Q: What does MACE-MPA-0 (machine-learned potential) give for CdPb4S4Se (#160) (remark: without LO-TO splitting)?
A: The maximum zone-center phonon frequency (no LO-TO splitting) is 256 cm-1.

Task: estimate the PBEsol result for C3H9Br2ITe (#15) (remark: without LO-TO splitting).
Answer: maximum zone-center phonon frequency (no LO-TO splitting) 3097 cm-1

Q: What does CHGNet 0.3.0+D3(BJ) (machine-learned potential) give for CH7F5N6O2S (#2) (P = 3 GPa) (remark: doubtful: it relaxed to a cell whose proportions differ from the given one's by over 8%; without LO-TO splitting)?
A: The maximum zone-center phonon frequency (no LO-TO splitting) is 3546 cm-1.

Q: What does PBEsol give for Au2CoSn (F-43m) (remark: without LO-TO splitting)?
A: The maximum zone-center phonon frequency (no LO-TO splitting) is 143 cm-1.

Task: estimate the rev-vdW-DF2 result for AsAt3 (#148) (remark: without LO-TO splitting).
Answer: maximum zone-center phonon frequency (no LO-TO splitting) 174 cm-1

Task: estimate the LDA result for FePdCu2 (I-4m2) (remark: without LO-TO splitting).
Answer: maximum zone-center phonon frequency (no LO-TO splitting) 265 cm-1

Q: What does MACE-MPA-0 (machine-learned potential) give for In4O3 (#139) (remark: without LO-TO splitting)?
A: The maximum zone-center phonon frequency (no LO-TO splitting) is 226 cm-1.

Q: What does PBEsol give for ScPt2Cd (P4/mmm) (remark: without LO-TO splitting)?
A: The maximum zone-center phonon frequency (no LO-TO splitting) is 232 cm-1.

Task: estimate the MACE-MPA-0 (machine-learned potential) result for Cu2NiSn (P4/mmm) (remark: without LO-TO splitting).
Answer: maximum zone-center phonon frequency (no LO-TO splitting) 205 cm-1

Q: What does PBEsol give for TiTe3 (P4/mmm) (remark: without LO-TO splitting)?
A: The maximum zone-center phonon frequency (no LO-TO splitting) is 176 cm-1.

Q: What does r2SCAN give for GaLi3N2 (#206) (under biaxial strain of -3% in the (110) plane) (remark: without LO-TO splitting)?
A: The maximum zone-center phonon frequency (no LO-TO splitting) is 807 cm-1.

Task: estimate the WC result for Ga2S2Te (Immm) (remark: without LO-TO splitting).
Answer: maximum zone-center phonon frequency (no LO-TO splitting) 296 cm-1

Task: estimate the rVV10 result for C8H7NO2 (#4) (remark: without LO-TO splitting).
Answer: maximum zone-center phonon frequency (no LO-TO splitting) 3255 cm-1

Q: What does MACE-MPA-0 (machine-learned potential) give for ZnMn6GeN2 (#123) (remark: without LO-TO splitting)?
A: The maximum zone-center phonon frequency (no LO-TO splitting) is 555 cm-1.

Task: estimate the MACE-MPA-0 (machine-learned potential) result for In4GaN5 (R-3m) (remark: without LO-TO splitting).
Answer: maximum zone-center phonon frequency (no LO-TO splitting) 508 cm-1

Q: What does MACE-MPA-0 (machine-learned potential) give for Al2In2P3Sb (#160) (remark: without LO-TO splitting)?
A: The maximum zone-center phonon frequency (no LO-TO splitting) is 418 cm-1.

Task: estimate the PET-OMat-S+D3(BJ) (machine-learned potential) result for C4H8N10O8 (#2) (P = 3 GPa) (remark: without LO-TO splitting).
Answer: maximum zone-center phonon frequency (no LO-TO splitting) 3375 cm-1

Task: estimate the MACE-MPA-0 (machine-learned potential) result for MgZr7 (Immm) (remark: without LO-TO splitting).
Answer: maximum zone-center phonon frequency (no LO-TO splitting) 183 cm-1

Q: What does PBEsol give for Al2NiRu (#123) (remark: without LO-TO splitting)?
A: The maximum zone-center phonon frequency (no LO-TO splitting) is 387 cm-1.

Q: What does HSE06 give for CsScTe2 (P63/mmc) (remark: without LO-TO splitting)?
A: The maximum zone-center phonon frequency (no LO-TO splitting) is 249 cm-1.

Task: estimate the WC result for CsNbO3 (P4mm) (remark: without LO-TO splitting).
Answer: maximum zone-center phonon frequency (no LO-TO splitting) 838 cm-1

Q: What does PBEsol give for Zr3Se (Cmcm) (remark: without LO-TO splitting)?
A: The maximum zone-center phonon frequency (no LO-TO splitting) is 234 cm-1.

Q: What does PET-OMAD-S (machine-learned potential) give for Zn2WHf5 (#139) (remark: without LO-TO splitting)?
A: The maximum zone-center phonon frequency (no LO-TO splitting) is 170 cm-1.

Task: estimate the MACE-MPA-0 (machine-learned potential) result for SnZn2Rh4Fe (#123) (remark: without LO-TO splitting).
Answer: maximum zone-center phonon frequency (no LO-TO splitting) 216 cm-1